## (001)-oriented tetragonal rutile VO2 surface, thickness t = 8.2 Å
DFT (LDA) results
near-Fermi-level density of states (DOS, window half-width ≈ 0.2 eV): 0.509 states/eV per atom

## (11-20)-oriented rhombohedral In4AlP3As2 surface (R3m, #160), thickness t = 4.2 Å
hybrid DFT (HSE06) results
calculated smallest direct gap: 2.561 eV